Compound & Case & Functional & Remark & Length of the shortest titanium–titanium bond [Å] & max. Ti-Ti bond distance [Å] & Shortest Ti–N bond length to the adsorbate [Å] & Length of the longest titanium–nitrogen bond to the adsorbed species [Å] \\
\hline
Ti(0001) (clean surface) & surface Ti atom (bonded to 9 Ti, and to 2 N of the adsorbate; 0.2 Å above the adsorbate-free surface's top heavy atom) beside the adsorbed product of the step N2H4 → NHNH2* + H* (N2H4 dissociates at a bond to H), adsorbed at a surface density of 0.84 × 10¹⁴ per cm² & r²SCAN+rVV10 & the product may have lower forms & 2.85 & 3.01 & 2.17 & 2.52 \\